DFT results

GGA-PBE run on InGa3PAs3 [Pmm2, #25], -3% strain applied along the [010] axis finished: volume = 24.0 Å³/atom
SevenNet-0 (machine-learned potential) run on MgHg3S3Se [Pm, #6], under biaxial strain of -2% in the (001) plane finished: volume = 26.5 Å³/atom
MEAM (force field) run on CoCu [Imma, #74] finished: volume = 11.6 Å³/atom
GGA-PBEsol run on Ag5NiSn2 [Pm, #6], under biaxial strain of -0.5% in the (100) plane finished: volume = 17.1 Å³/atom